Within DFT (PBE), the (010) facet of ordered Zr₀.₅Ti₀.₅Si in #26 (15.4 Å thick film) (remark: doubtful: it includes the strain energy of another functional's geometry) is found to have a surface energy of 2.25 J/m2.
The (110) facet of ordered Sc₀.₅Al₀.₅N in #123 (8.6 Å thick film) was studied in DFT-LDA (remark: doubtful: it includes the strain energy of another functional's geometry), where its surface energy equals 1.33 J/m2.
The (100) facet of sodium magnesium fluoride (NaMgF₃) in #62 (5.5 Å thick film) was studied in DFT (r2SCAN) (remark: doubtful: it includes the strain energy of another functional's geometry), where its surface energy equals 0.74 J/m2.
Within revPBE, the (11-20) facet of YAuS₂ in #156 (4.4 Å thick film) (remark: doubtful: it includes the strain energy of another functional's geometry) is found to have a surface energy of 0.17 J/m2.
Within DFT (PBEsol), the (010) facet of ordered Ta₀.₇₅Nb₀.₂₅ in #65 (4.7 Å thick film) (remark: doubtful: it includes the strain energy of another functional's geometry) is found to have a surface energy of 2.51 J/m2.
Within PET-OMat-S (machine-learned potential), the (100) surface of GaAl2SbAs2 in I-4m2 (4.2 Å film) is found to have a surface energy of 0.48 J/m2.
Within WC, the (10-10) surface of CsTaTe3 in P63/mmc (6.9 Å film) (remark: doubtful: it includes the strain energy of another functional's geometry) is found to have a surface energy of 0.14 J/m2.
Within DFT (PBEsol), the (11-20) facet of Ge₅Si₂C in #156 (9.4 Å thick film) (remark: doubtful: the cells may differ in a second way, such as a distortion that only some of them made, so their differences needn't come from the stated change) is found to have a surface energy of 0.44 J/m2.
The (100) surface of rutile SnO2 in P42/mnm (11.9 Å film) was studied in MACE-MPA-0+D3(BJ) (machine-learned potential), where its surface energy equals 1.48 J/m2.
The (11-20) facet of WC-type molybdenum phosphide (9.7 Å thick film) was studied in MACE-MPA-0 (machine-learned potential), where its surface energy equals 2.25 J/m2.
The (10-10) facet of potassium fluorotitanate (K₂TiF₆) in #164 (9.9 Å thick film) was studied in DFT (PBEsol), where its surface energy equals 0.19 J/m2.
Within PET-OMat-S (machine-learned potential), the (001) facet of SnRh in #198 (7.7 Å thick film) is found to have a surface energy of 0.93 J/m2.